## Cl substituting for Si at the coincidence interface of Pnma NiSi(010) with two sheets of graphene, one solute per 1.13 nm² of interface, 4:21 surface-cell match, rotation angle 12.6°, graphene under 2.4% and 1% in-plane strain
r2SCAN+rVV10 results
remark: not checked against measurements; an idealized interface, with no sites tried inside the graphene
free-surface segregation energy from a substitutional site in bulk NiSi (negative if bound), solute on the NiSi fracture surface: -4.21 eV

## Sn-substituted (112)[11̄0] STGB (Si site) of C11b MoSi₂, 1.22 solutes per nm² of boundary
r2SCAN + Landauer transport results
remark: this method missed its lab check on pure metals' clean boundaries; may not be converged; sensitive to the cell, as the crystal has few channels
segregation-induced change in GB specific resistance: -3.8 fΩ m²
area-specific resistance: 11.1 fΩ m²
⟨R⟩, average electron reflection probability: 58.9 %
conductance per area from the Landauer formula: 0.05329 ×10¹⁵ S/m²

## cubic (zinc-blende) ZnS(110) with H₂S adsorbed two-thirds molecularly and one-third dissociatively as SH and H, at one molecule per surface Zn site, band of the S-H stretch of SH2 bonded to Zn (mixed with the S-H stretch of SH bonded to Zn; the highest in wavenumber of 6 such; one mode per cell), computational cell 1.2 nm² in area
PBEsol results
remark: not checked against measurements
IR band intensity per simulation cell (electric field along the surface normal): 0.0 km/mol

## gas-phase dissociative ionization e⁻ + Ti(NH2)(NMe2) → Ti(NMe2)⁺ + NH2 + 2 e⁻
ωB97M-V//ωB97X-D3(BJ) results
remark: not checked against measurements; a structure keeps a stray imaginary mode
0 K thermochemical threshold energy: 9.86 eV

## rutile-based superlattice of TiO₂ and SnO₂ layered parallel to the (001) plane, 5 and 1 cation planes in turn, stress-free, space group Cmcm
LDA results
remark: not checked against measurements; the rutile cell can't hold a distortion that may lower it
computed bandgap: 1.84 eV

## a (001) superlattice of anatase TiO2 and SnO2, 1 and 1 cation planes in turn, stress-free, space group I-4m2, the ideal anatase cell's axes a ≤ b
r2SCAN+rVV10 results
remark: not checked against measurements
a-axis lattice constant: 3.848 Å
unit cell parameter b: 3.848 Å
lattice parameter c: 10.164 Å
V/Z: 37.63 Å³

## 2H-tungsten(IV) sulfide, interstitial H atom paired with substitutional Cl on the S site, 2H polytype, at the measured lattice, charge 0, atom: S with 3 W at 2.38 to 2.41 Å, 3.7 Å from the defect
r2SCAN results
ground-state Bader charge of S: -0.69 e
defect-induced change in the Bader charge on sulfur: -0.01 e

## ZnO (zinc monoxide), substitutional N on the O site, defect charge -1, point group C3v
r2SCAN results
average N–Zn bond length over 4 bonds to the defect N: 1.909 Å
total spin moment m_spin: 0 μB

## the reaction Ti(CH3)Cl3* → Ti(CH3)Cl2* + Cl* on Al-terminated γ-TiAl(110)
rev-vdW-DF2 results
r(Ti···Cl) of the scissile bond in the transition structure: 4.17 Å
transition-state imaginary-mode wavenumber with immobile slab atoms, sign dropped: 44 cm^-1
net QTAIM charge on the adsorbate in the transition state: -1.80 e
zero-point energy contribution to the forward activation barrier: -0.03 eV

## Ir(111), with a quarter layer of O in fcc hollows (2×2), surface O atom (bonded to Ir, and to W of the adsorbate; 0.8 Å above the adsorbate-free surface's top heavy atom) beside reacted WCl6 (split into Cl5W (on Ir and O) and Cl (on Ir)), coverage 0.98 per nm²
r2SCAN on r2SCAN+rVV10 geometries results
remark: other products may be lower
ground-state Bader charge of O: -0.87 e
q_Bader(O) with the core hole (hole charge included): -0.63 e

## clean Mo(110), reaction MoO2Cl2 → MoOCl2* + O* at a full inhibitor layer of hexafluoroacetylacetone (enol) (bound by Hhfac → C5HO2F6* + ½ H2; 2.6 per nm²), 1.54 nm² of surface per supercell
optB88-vdW//r2SCAN+rVV10 results
remark: not checked against measurements; other bonds change too; the inhibitors move aside, over an unknown barrier; the top may be a constrained point on the way into the layer
transition-state energy referenced to the reactants at infinite separation: 0.68 eV
TS energy on the inhibited surface relative to that on the uninhibited surface, each at its best site: 5.30 eV

## monoclinic (P21/c) HfO2 with Gd on 6.25% of the cation sites and compensating vacancies on 1.56% of the O sites, clamped to the polar phase's (111) plane at -2% biaxial strain, in its own lowest orientation, one quasi-random Hf30Gd2O63 cell
r2SCAN results
remark: not checked against measurements; the monoclinic phase is strongly distorted
min(apc, bpc, cpc): 5.078 Å
intermediate pseudocubic lattice parameter: 5.158 Å
maximum pseudocubic lattice parameter: 5.344 Å